crystal & space group & theory & result \\
\hline
monoclinic AgZnCl$_{3}$ & C2/c & r2SCAN+rVV10 & hole mass (at 3° from the normal to the ab plane) 4.8 m_e; hole mass (at 3° from a) 7.1 m_e; hole mass (along b) 9.6 m_e \\
trigonal Bi$_{2}$TeSeCl$_{2}$ & P3m1 & r2SCAN+rVV10 & hole mass (in the ab plane) 1.1 m_e; hole mass (along c) 1.2 m_e \\
monoclinic K$_{2}$Mn$_{3}$Cl$_{8}$ & C2/m & r2SCAN+U+rVV10 & hole mass (along c) 5.2 m_e \\
monoclinic K$_{2}$(H$_{3}$PO$_{4}$)(SeO$_{4}$) & Pc & r²SCAN & hole mass (at 15° from the normal to the bc plane) 3.3 m_e; hole mass (at 15° from c) 5.9 m_e \\
triclinic AgSbP$_{2}$S$_{6}$ & P$\bar{1}$ & r2SCAN+rVV10 & hole mass (at 3° from [1−10]) 1.0 m_e; hole mass (at 11° from [110]) 3.4 m_e; hole mass (at 7° from c) 7.3 m_e \\
trigonal Ac$_{3}$Al$_{2}$VO$_{9}$ & P$\bar{3}$m1 & r2SCAN+U & hole mass (in the ab plane) 6.5 m_e; hole mass (along c) 10 m_e \\
monoclinic C$_{15}$H$_{8}$BrCl$_{2}$FO & Pc & r2SCAN+rVV10 & hole mass (at 21° from a) 2.6 m_e; hole mass (at 18° from [101]) 13 m_e \\
Ra3Fe2AmO9 & P-3m1 & r2SCAN+U & hole mass (in the ab plane) 24 m_e \\
Sr2MnMoO6 & I4/m & r2SCAN+U & hole mass (in the ab plane) 6.0 m_e; hole mass (along c) 0.39 m_e \\
monoclinic PbBiO(AsO$_{4}$) & C2/m & r²SCAN & hole mass (at 7° from a) 1.3 m_e; hole mass (along b) 4.0 m_e; hole mass (at 7° from the normal to the ab plane) 4.8 m_e \\
trigonal K$_{3}$AtBr$_{2}$ & P$\bar{3}$m1 & r2SCAN+rVV10 & hole mass (in the ab plane) 1.5 m_e \\
rhombohedral Fr$_{2}$LiRh$_{3}$F$_{12}$ & R$\bar{3}$m & r²SCAN & hole mass (in the ab plane) 7.9 m_e; hole mass (along c) 48 m_e \\
monoclinic Co$_{3}$(PO$_{4}$)$_{2}$·H$_{2}$O & P2$_{1}$/c & r2SCAN+U & hole mass (along b) 13 m_e; hole mass (along a) 38 m_e \\
triclinic RePCl$_{9}$ & P$\bar{1}$ & r2SCAN+rVV10 & hole mass (at 4° from the normal to the ac plane) 23 m_e; hole mass (at 4° from a) 42 m_e \\
rhombohedral Sc$_{6}$MoO$_{12}$ & R$\bar{3}$ & r²SCAN & hole mass (in the ab plane) 4.2 m_e; hole mass (along c) 1.6 m_e \\
orthorhombic RbPtPaSe$_{3}$ & Cmcm & r2SCAN+rVV10 & hole mass (along a) 0.58 m_e; hole mass (along c) 3.2 m_e \\
CsH2PO2 & Pnma & r²SCAN & hole mass (along a) 3.4 m_e; hole mass (along b) 11 m_e; hole mass (along c) 23 m_e \\
monoclinic NaTlIn$_{2}$Br$_{4}$ & P2/m & r2SCAN+rVV10 & hole mass (at 14° from the normal to the bc plane) 0.30 m_e; hole mass (along b) 0.35 m_e; hole mass (at 14° from c) 0.36 m_e \\
tetragonal Ag$_{2}$InAsTe$_{4}$ & I$\bar{4}$ & r2SCAN+rVV10 & hole mass (in the ab plane) 0.67 m_e; hole mass (along c) 1.3 m_e \\
CaAgTeF & P4/nmm & r²SCAN & hole mass (in the ab plane) 0.43 m_e \\
trigonal La$_{3}$Ga$_{2}$CrO$_{9}$ & P$\bar{3}$m1 & r2SCAN+U & hole mass (in the ab plane) 4.1 m_e; hole mass (along c) 5.2 m_e \\
Gd2CoZnAs2O2 & P-4m2 & r²SCAN & hole mass (in the ab plane) 0.52 m_e \\
tetragonal NaBiCu$_{2}$F$_{8}$ & I422 & r²SCAN & hole mass (in the ab plane) 29 m_e \\
Ba6BiP3 & P21/m & r2SCAN+rVV10 & hole mass (along b) 0.20 m_e; hole mass (at 13° from the normal to the ab plane) 2.5 m_e; hole mass (at 13° from a) 4.3 m_e \\
monoclinic Rb$_{3}$HoY$_{2}$Se$_{6}$ & C2/m & r2SCAN+rVV10 & hole mass (along b) 0.53 m_e; hole mass (along a) 0.53 m_e; hole mass (normal to the ab plane) 3.5 m_e \\
CuV(PO4)2 & P21/m & r²SCAN & hole mass (along a) 2.7 m_e; hole mass (along b) 17 m_e \\
orthorhombic Rb$_{2}$LiAlBi$_{2}$ & Ibam & r2SCAN+rVV10 & hole mass (along a) 0.46 m_e; hole mass (along c) 0.63 m_e; hole mass (along b) 11 m_e \\
orthorhombic Rb$_{2}$CrBr$_{2}$Cl$_{2}$ & Cmce & r2SCAN+U+rVV10 & hole mass (along b) 1.1 m_e; hole mass (along c) 1.1 m_e; hole mass (along a) 10 m_e \\
triclinic MgMoO$_{4}$·H$_{2}$O & P$\bar{1}$ & r²SCAN & hole mass (at 26° from the normal to the ab plane) 6.2 m_e; hole mass (at 20° from a) 13 m_e; hole mass (at 44° from the normal to the ac plane) 25 m_e \\
KAuI4 & P21/c & r2SCAN+rVV10 & hole mass (at 3° from c) 1.3 m_e; hole mass (along b) 1.8 m_e; hole mass (at 3° from the normal to the bc plane) 10 m_e \\
orthorhombic Sc$_{2}$SnS$_{4}$ & Cmcm & r²SCAN & hole mass (along a) 0.37 m_e; hole mass (along b) 0.46 m_e; hole mass (along c) 1.5 m_e \\
lawsonite (CaAl$_{2}$Si$_{2}$O$_{7}$(OH)$_{2}$·H$_{2}$O) & Cmcm & r²SCAN & hole mass (along a) 1.3 m_e; hole mass (along b) 2.3 m_e \\